Ta on Zr's site next to interstitial O in monoclinic ZrO2 (P21/c) (charge -1) was studied in r2SCAN meta-GGA (remark: such values missed their lab check), where its initial-state shift in O 1s core-electron binding energy (ΔCEBE) from its perfect-crystal value, for a single atom 1.0 Å from the defect center equals -0.61 eV, its initial-state shift in O 1s core-electron binding energy (ΔCEBE) from its perfect-crystal value, for a single atom 1.9 Å from the defect center equals -0.21 eV, its initial-state shift in O 1s core-electron binding energy (ΔCEBE) from its perfect-crystal value, for a single atom 2.0 Å from the defect center equals -0.08 eV, its initial-state shift in O 1s core-electron binding energy (ΔCEBE) from its perfect-crystal value, for a single atom 2.1 Å from the defect center equals -0.22 eV, its initial-state shift in O 1s core-electron binding energy (ΔCEBE) from its perfect-crystal value, for a single atom 2.4 Å from the defect center equals 0.01 eV and its initial-state shift in O 1s core-electron binding energy (ΔCEBE) from its perfect-crystal value, for a single atom 2.5 Å from the defect center equals 0.18 eV. Within LAK on r2SCAN geometries, an O atom (bonded to 1 In, 1 Ga and 1 Zn; 3.15 Å from the defect) at an O vacancy holding two H (charge +2; as one H on metal and a hydroxyl; the missing O was bonded to 2 In, 1 Ga and 1 Zn; nearest metals Zn at 2.0 Å, In at 2.2 Å, In at 2.3 Å, Ga at 2.5 Å and In at 3.4 Å) in amorphous In-Ga-Zn oxide (In:Ga:Zn = 1:2:1) (remark: such values missed their lab check; a learned potential made the glass) is found to have a ¹⁷O quadrupolar coupling constant C_Q of 3.35 MHz. Within RPBE//rev-vdW-DF2, the reaction Co(iPr-amd)2* → Co(CH3CH(CH3)NC(CH2)NCH(CH3)CH3)(iPr-amd)* + H* on Si-terminated CoSi2(111) precovered with 4.0 I per nm² (1.49 nm² cell, iPr-amd: N,N'-diisopropylacetamidinate) (remark: may be bound too weakly, as this method favours another spin; it binds differently on the clean surface) is found to have a difference in gas-referenced transition-state energy between the covered and clean surfaces (covered − clean) of 1.27 eV. The point defect Sr_Al in luzonite Ga0.75Al0.25As (No. 215) (chemically ordered alloy) was studied in r2SCAN meta-GGA (remark: the spin is unsure; a lower state may be missing), where its no. of unpaired e⁻ (charge 0) equals 1, its no. of unpaired e⁻ (charge -1) equals 0.0 and its μ_Sr in the PAW sphere at defect charge state q = 0 equals 0.05 Bohr magnetons. Within RPBE//r2SCAN+rVV10, the reaction Al* + F* + SiBr4(g) → AlBr* + SiFBr3(g) at a top Al atom (originally bonded to 3 F and 3 O) on surface-fluorinated α-Al2O3(0001), 10.2 F nm⁻² (for a reconstructed variant of the surface, lateral cell area 1.37 nm²) (remark: not checked against measurements; the surface has many rebuilt forms, and lower ones may exist) is found to have a reaction energy ΔE for taking up the ligand of -0.41 eV. Within HSE06 ΔSCF on r2SCAN geometries, the Cl_C-Ti_Si associate in 4H-silicon carbide (4H polytype, charge +3, on the C site with 4 Si at 1.89 Å and the Si site with 4 C at 1.88 to 1.89 Å, atom: Ti with 4 C at 1.96 to 2.18 Å, 1 Cl at 2.53 Å and 3 Si at 2.59 Å, part of the defect) (remark: such values missed their lab check, which had only other elements) is found to have a Ti 2p binding energy minus that of titanium substituting for silicon in charge state 0 of 1.05 eV. Within r2SCAN meta-GGA, the point defect Re_i in TiAlN2 (No. 141) (chemically ordered alloy) is found to have a Re Bader charge of -0.43 e, a Re site moment, m(Re) of 0 Bohr magnetons, an Ω_rel of 28.5 Å^3, a nearest Re–N separation of 1.91 angstrom, a nearest Re–Al separation of 2.17 angstrom and a nearest Re–Ti separation of 2.34 angstrom. Within rev-vdW-DF2, the reaction Ni(Me-amd)2* → Ni(CH3NC(CH3)NCH2)(Me-amd)* + H* on Ni/Si-terminated NiSi(111) precovered with 2.6 Si per nm² (1.54 nm² cell, Me-amd: N,N'-dimethylacetamidinate) (remark: this method missed its lab check on clean surfaces' barriers; the saddle has no imaginary mode on a rigid slab; DFT didn't follow the whole path) is found to have a transition-state energy referenced to the vapor-phase reactant of -1.30 eV.